{"compound": "reaction PH2(OH)(g) + e⁻ → PH2⁻(g) + OH(g)", "method": "B2GP-PLYP-D3(BJ)//ωB97X-D3(BJ)", "remark": "not checked against measurements", "Eth (thermochemical, 0 K) [eV]": 2.60}